crystal & symmetry & case & method & remark & result \\
\hline
cubic Sc$_{2}$O$_{3}$ & Ia-3 & Si substitutional on O, substituted fraction x = 1/24 & HSE06 & - & cell length a 9.919 Å; doped-site bond distance d$_{avg}$, averaged over the 4 nearest neighbours 2.353 Å; volumetric strain based on volume per atom 2.838 % \\
SnPtS$_{3}$Se & C2/m & Al substitutional on Pt, substituted fraction x = 1/8 & SCAN+rVV10 & doubtful: it includes the strain energy of another functional's geometry & substitutional energy -0.67 eV \\
AlGa$_{5}$P$_{2}$As$_{4}$ & C2/m & - & HSE06 & doubtful: the cell and its end members may not have kept one structure & enthalpy of mixing ΔH$_{mix}$ from the Immm end members Al$_{3}$PAs$_{2}$ and Ga$_{3}$PAs$_{2}$ 5.769 meV/atom \\
Nb$_{2}$CSe$_{2}$ & P-3m1 & freestanding sheet, 1 monolayer & vdW-DF-C09 & - & cleaving energy 0.43 J m⁻² \\
BeZn2Te3 & Imm2 & (100) surface, 4.2 Å film & HSE12 & - & calculated lowest direct band-gap energy E$_{dir}$ 3.610 eV \\
CoPdNi$_{3}$ (11-20) surface & R3m & 3.8-Å-thick slab & PBEsol & doubtful & spin polarization near the Fermi level -74.41 % \\
Sc2RhPd & P4/mmm & (110) surface, 11.3 Å film & HSE06 & - & workfunction 3.90 eV \\
Al5GaSe6 & Cm & - & PET-OMat-S+D3(BJ) (machine-learned potential) & - & bulk elastic modulus 28 GPa \\